Computed values

With r2SCAN, we obtain for Sr3Au3Si (C2/m) an EFG asymmetry (Si) of 0.88. Calculations on TaPd2Au (No. 47) with r2SCAN yield an EFG asymmetry (Ta) of 0.44. With r2SCAN+rVV10, we obtain for BaAg2IrBr8 (No. 2) an EFG asymmetry (Ag) of 0.25. With r2SCAN, we obtain for Pd2Cu5Au5 (No. 12) an EFG asymmetry (Pd) of 0.22. Calculations on LaPd2PtGe (No. 107) with r2SCAN yield an EFG asymmetry (Pd) of 0.25. With r2SCAN+rVV10, we obtain for BaAu2GeSe3S (No. 1) an EFG asymmetry (Ge) of 0.50. With r2SCAN, we obtain for K4NaHg3F12 (No. 229) an EFG asymmetry (Hg) of 0.00, a magnitude of e²qQ/h at the Hg site of 93.1 MHz and a frequency of the uppermost Hg NQR line of 46.6 MHz. Calculations on HfAu9 (No. 12) with r2SCAN yield an EFG asymmetry (Hf) of 0.49.